Computed values

* AlBNAs [P-6m2]: PET-OMAD-S+D3(BJ) (machine-learned potential) Hill shear modulus 37.65 GPa, VRH Young's modulus 98.34 GPa, elastic constant C11 394.2 GPa, elastic constant C12 165.7 GPa, elastic constant C13 8.54 GPa, elastic constant C33 39.65 GPa
* ZrHf2BC2 [P3m1, #156], +2% uniaxial deformation along [0001], cell otherwise fixed: PET-OMAD-S (machine-learned potential) energy relative to the unstrained structure 5.248 meV per atom, σ (uniaxial, tension positive) 6.476 GPa